First-principles data

HfMn3Fe3SiGe5 [P2] (+1.6% biaxial strain parallel to (100)) was studied in vdW-DF-cx, where its electronic density of states near the Fermi level (within about 0.4 eV) equals 0.704 states/eV per atom, its spin polarization P close to the Fermi level equals -23.27 % and its maximum atom-resolved spin moment equals 1.865 Bohr magnetons. molybdenum iron selenide (Mo4FeSe8) [F-43m] was studied in DFT (LDA), where its electronic density of states near the Fermi level (within about 0.4 eV) equals 0.751 states/eV per atom, its spin polarization P close to the Fermi level equals -16.50 % and its maximum atom-resolved spin moment equals 3.062 Bohr magnetons. Within TPSS, hafnium titanium silicide (HfTi3Si4) [Pm] (30% unlike-species pairs, Pm ordering) is found to have an electronic density of states near the Fermi level (within about 0.4 eV) of 0.379 states/eV per atom. PbSi5C6 [P3m1] was studied in DFT-PBE, where its electronic density of states near the Fermi level (within about 0.4 eV) equals 0.044 states/eV per atom. Within r2SCAN+D3(BJ)-ATM, the Ta-Nb-Ru compound TaNbRu2 [P4mm] ((110) in-plane biaxial strain of +4.5%, no out-of-plane cell relaxation) is found to have an electronic density of states near the Fermi level (within about 0.4 eV) of 0.717 states/eV per atom. rhenium molybdenum oxide (Re2MoO9) [Cmmm] was studied in revTPSS (remark: doubtful), where its electronic density of states near the Fermi level (within about 0.4 eV) equals 0.296 states/eV per atom. niobium tungsten molybdenum sulfide (NbWMo2S8) [Pmm2] (under uniaxial strain of +2.4% in the [100] direction, other dimensions fixed) was studied in rev-vdW-DF2, where its electronic density of states near the Fermi level (within about 0.4 eV) equals 0.297 states/eV per atom, its strain energy Es equals 6.205 meV per atom and its longitudinal stress in uniaxial tension (+) or compression (−) equals 4.740 GPa. NbSSe [P-6m2] was studied in DFT (r2SCAN) (remark: doubtful), where its electronic density of states near the Fermi level (within about 0.4 eV) equals 0.674 states/eV per atom. Within DFT (LDA), GaB7N4As4 [Pmm2] (on the lattice of GaB7N4P4) is found to have an electronic density of states near the Fermi level (within about 0.4 eV) of 0.038 states/eV per atom. Within DFT-PBEsol, ruthenium manganese oxide (RuMnO4) [Pmmm] (-2% biaxial strain parallel to (001)) is found to have an electronic density of states near the Fermi level (within about 0.4 eV) of 0.533 states/eV per atom, a spin polarization P close to the Fermi level of -0.57 %, a maximum atom-resolved spin moment of 2.435 Bohr magnetons, a strain energy Es of 16.18 meV per atom and an average of the two in-plane principal stresses (tension taken as positive) of -12.85 GPa. Within DFT (LDA), Hf3Zr5N8 [P3m1] is found to have an electronic density of states near the Fermi level (within about 0.4 eV) of 0.252 states/eV per atom and an E − E(P-6m2 order, 38% unlike pairs) of 0.482 meV per atom. Within DFT (r2SCAN), the Mn-Ag-Al compound Mn2AgAl [P4/mmm] ((110)-layered antiferromagnetic order) is found to have an electronic density of states near the Fermi level (within about 0.4 eV) of 0.760 states/eV per atom and a maximum atom-resolved spin moment of 3.474 Bohr magnetons. VW3S2Se6 [Pm] was studied in rev-vdW-DF2 (remark: doubtful), where its electronic density of states near the Fermi level (within about 0.4 eV) equals 0.273 states/eV per atom. Within DFT (LDA), Mo6PbS8 [R-3] (+3% biaxial strain in the (0001) plane, other dimensions held) (remark: doubtful) is found to have an electronic density of states near the Fermi level (within about 0.4 eV) of 0.498 states/eV per atom. Mo3Si5C8 [P3m1] (+1% biaxial strain parallel to (10-10)) was studied in DFT (LDA), where its electronic density of states near the Fermi level (within about 0.4 eV) equals 0.391 states/eV per atom, its strain energy Es equals 2.245 meV per atom and its average of the two in-plane principal stresses (tension taken as positive) equals 4.213 GPa. Al3Ga3N4As2 [Amm2] (at 10 gigapascals) was studied in DFT-PBE, where its electronic density of states near the Fermi level (within about 0.4 eV) equals 0.205 states/eV per atom. Within PBE+D3(BJ), Al3B5As8 [P3m1] is found to have an electronic density of states near the Fermi level (within about 0.4 eV) of 0.310 states/eV per atom. Within r2SCAN+rVV10, tantalum tungsten molybdenum sulfide (TaW2MoS8) [P3m1] is found to have an electronic density of states near the Fermi level (within about 0.4 eV) of 0.166 states/eV per atom. barium strontium silicide (Ba3SrSi8) [Cmmm] (+1.6% biaxial strain parallel to (001)) was studied in rSCAN, where its electronic density of states near the Fermi level (within about 0.4 eV) equals 0.486 states/eV per atom. Within PBE+D3(BJ), vanadium tin telluride (VSnTe4) [P-3m1] is found to have an electronic density of states near the Fermi level (within about 0.4 eV) of 0.750 states/eV per atom, a spin polarization P close to the Fermi level of 43.44 % and a maximum atom-resolved spin moment of 1.514 Bohr magnetons. Ni6Al7In2 [R3] was studied in RPBE, where its electronic density of states near the Fermi level (within about 0.4 eV) equals 0.300 states/eV per atom. Within RPBE, inverse trirutile Cr2WO6 ((100)-layered antiferromagnetic order) is found to have an electronic density of states near the Fermi level (within about 0.4 eV) of 0.165 states/eV per atom and a maximum atom-resolved spin moment of 2.530 Bohr magnetons. In experiments on Cr2WO6 (P42/mnm), the ordered moment is 2.14 μB (for Cr, 4.2 K). the Ti-Ta-Nb-Co compound TiTa2NbCo8 [R3m] was studied in DFT (r2SCAN), where its electronic density of states near the Fermi level (within about 0.4 eV) equals 1.085 states/eV per atom, its spin polarization P close to the Fermi level equals 1.76 % and its maximum atom-resolved spin moment equals 1.547 Bohr magnetons. Within DFT-PBEsol, Fe2CoPtNi8 [Amm2] (-3.6% uniaxial strain along [001], other dimensions held) is found to have an electronic density of states near the Fermi level (within about 0.4 eV) of 1.057 states/eV per atom, a spin polarization P close to the Fermi level of -47.13 %, a maximum atom-resolved spin moment of 2.722 Bohr magnetons, a strain energy Es of 19.76 meV per atom and a longitudinal stress in uniaxial tension (+) or compression (−) of -16.71 GPa.